Calculated properties

Compound & Space group & Case & Theory & Remark & Result \\
\hline
Lu4NiGa12 & Im-3m & r2SCAN structure & DFT-PBEsol & - & product ρλ of resistivity and mean free path (constant mean free path) 33.1 ×10⁻¹⁶ Ω m² \\
YCu$_{2}$Si$_{2}$ & I4/mmm, tetragonal & r2SCAN-relaxed structure & LAK & - & product ρλ of resistivity and mean free path (constant mean free path, along a) 17.4 ×10⁻¹⁶ Ω m²; product ρλ of resistivity and mean free path (constant mean free path, along c) 14.9 ×10⁻¹⁶ Ω m²; product ρλ of resistivity and mean free path (constant mean free path, from the conductivity's mean over directions) 16.5 ×10⁻¹⁶ Ω m² \\
RhSi (rhodium silicide) & P2$_{1}$/c, monoclinic & relaxed using the r2SCAN functional, a the shortest axis and c the longest & LAK & - & product ρλ of resistivity and mean free path (constant mean free path, from the conductivity's mean over directions) 100 ×10⁻¹⁶ Ω m² \\
Re$_{2}$N & P6$_{3}$/mmc, hexagonal & r2SCAN-relaxed structure & hybrid DFT (HSE06) & - & product ρλ of resistivity and mean free path (constant mean free path, along a) 10.2 ×10⁻¹⁶ Ω m²; product ρλ of resistivity and mean free path (constant mean free path, along c) 14.1 ×10⁻¹⁶ Ω m²; product ρλ of resistivity and mean free path (constant mean free path, from the conductivity's mean over directions) 11.3 ×10⁻¹⁶ Ω m² \\
TaPd & P4/nmm, tetragonal & r2SCAN-relaxed structure & hybrid DFT (HSE06) & - & product ρλ of resistivity and mean free path (constant mean free path, along a) 10.4 ×10⁻¹⁶ Ω m²; product ρλ of resistivity and mean free path (constant mean free path, along c) 25.7 ×10⁻¹⁶ Ω m²; product ρλ of resistivity and mean free path (constant mean free path, from the conductivity's mean over directions) 13.0 ×10⁻¹⁶ Ω m² \\
La$_{2}$NiGa$_{10}$ & I4/mmm, tetragonal & r2SCAN-relaxed structure & hybrid DFT (HSE06) & - & product ρλ of resistivity and mean free path (constant mean free path, along a) 21.8 ×10⁻¹⁶ Ω m²; product ρλ of resistivity and mean free path (constant mean free path, along c) 65.2 ×10⁻¹⁶ Ω m²; product ρλ of resistivity and mean free path (constant mean free path, from the conductivity's mean over directions) 28.0 ×10⁻¹⁶ Ω m² \\
PtGe$_{2}$ (platinum digermanide) & Pnnm, orthorhombic & DFT-r2SCAN optimised structure, c$_{0}$ < a$_{0}$ < b$_{0}$ & DFT-PBEsol & - & product ρλ of resistivity and mean free path (constant mean free path, along a) 17.9 ×10⁻¹⁶ Ω m²; product ρλ of resistivity and mean free path (constant mean free path, along b) 13.2 ×10⁻¹⁶ Ω m²; product ρλ of resistivity and mean free path (constant mean free path, along c) 18.5 ×10⁻¹⁶ Ω m²; product ρλ of resistivity and mean free path (constant mean free path, from the conductivity's mean over directions) 16.1 ×10⁻¹⁶ Ω m² \\
Y$_{2}$MgCu$_{2}$ & P4/mbm, tetragonal & r2SCAN-relaxed structure & r2SCAN + SOC & - & product ρλ of resistivity and mean free path (constant mean free path, along a) 12.4 ×10⁻¹⁶ Ω m²; product ρλ of resistivity and mean free path (constant mean free path, along c) 11.1 ×10⁻¹⁶ Ω m²; product ρλ of resistivity and mean free path (constant mean free path, from the conductivity's mean over directions) 11.9 ×10⁻¹⁶ Ω m² \\
BaNi$_{2}$Si$_{2}$ & Cmcm, orthorhombic & r2SCAN cell and atomic positions, with c > a > b & DFT-PBEsol & - & product ρλ of resistivity and mean free path (constant mean free path, along a) 26.4 ×10⁻¹⁶ Ω m²; product ρλ of resistivity and mean free path (constant mean free path, along b) 22.9 ×10⁻¹⁶ Ω m²; product ρλ of resistivity and mean free path (constant mean free path, along c) 22.5 ×10⁻¹⁶ Ω m²; product ρλ of resistivity and mean free path (constant mean free path, from the conductivity's mean over directions) 23.8 ×10⁻¹⁶ Ω m² \\
ZrCo$_{3}$B$_{2}$ & P6/mmm, hexagonal & r2SCAN-relaxed structure & DFT-PBEsol & the lattice has imaginary phonons at 295 K in one or more functionals & product ρλ of resistivity and mean free path (constant mean free path, along a) 23.1 ×10⁻¹⁶ Ω m²; product ρλ of resistivity and mean free path (constant mean free path, along c) 4.55 ×10⁻¹⁶ Ω m²; product ρλ of resistivity and mean free path (constant mean free path, from the conductivity's mean over directions) 9.80 ×10⁻¹⁶ Ω m² \\
ordered PtCd$_{0.5}$Zn$_{0.5}$ & P4/mmm, tetragonal & r2SCAN-relaxed structure & LAK & - & product ρλ of resistivity and mean free path (constant mean free path, along a) 12.6 ×10⁻¹⁶ Ω m²; product ρλ of resistivity and mean free path (constant mean free path, along c) 9.87 ×10⁻¹⁶ Ω m²; product ρλ of resistivity and mean free path (constant mean free path, from the conductivity's mean over directions) 11.5 ×10⁻¹⁶ Ω m² \\
CsCu4S3 & P4/mmm & r2SCAN structure & DFT-PBEsol & - & product ρλ of resistivity and mean free path (constant mean free path, along a) 21.4 ×10⁻¹⁶ Ω m²; product ρλ of resistivity and mean free path (constant mean free path, along c) 148 ×10⁻¹⁶ Ω m²; product ρλ of resistivity and mean free path (constant mean free path, from the conductivity's mean over directions) 29.9 ×10⁻¹⁶ Ω m² \\
ScBe$_{5}$ & P6/mmm, hexagonal & r2SCAN-relaxed structure & DFT-PBEsol & - & product ρλ of resistivity and mean free path (constant mean free path, along a) 11.9 ×10⁻¹⁶ Ω m²; product ρλ of resistivity and mean free path (constant mean free path, along c) 11.6 ×10⁻¹⁶ Ω m²; product ρλ of resistivity and mean free path (constant mean free path, from the conductivity's mean over directions) 11.8 ×10⁻¹⁶ Ω m² \\
delta-AuSn & P6$_{3}$/mmc, hexagonal & - & DFT-PBEsol & not checked against measurements & product ρλ of resistivity and mean free path (constant mean free path, along a) 10.4 ×10⁻¹⁶ Ω m²; product ρλ of resistivity and mean free path (constant mean free path, along c) 12.2 ×10⁻¹⁶ Ω m²; product ρλ of resistivity and mean free path (constant mean free path, averaged over directions) 11.0 ×10⁻¹⁶ Ω m² \\
HfSn & P213 & r2SCAN structure & DFT (r2SCAN) & the lattice has imaginary phonons at 295 K in one or more functionals & product ρλ of resistivity and mean free path (constant mean free path) 15.6 ×10⁻¹⁶ Ω m² \\
C16 Zr$_{2}$Rh & - & r2SCAN-relaxed structure & r2SCAN + SOC & the lattice has imaginary phonons at 295 K in one or more functionals & product ρλ of resistivity and mean free path (constant mean free path, along a) 10.7 ×10⁻¹⁶ Ω m²; product ρλ of resistivity and mean free path (constant mean free path, along c) 12.4 ×10⁻¹⁶ Ω m²; product ρλ of resistivity and mean free path (constant mean free path, from the conductivity's mean over directions) 11.2 ×10⁻¹⁶ Ω m² \\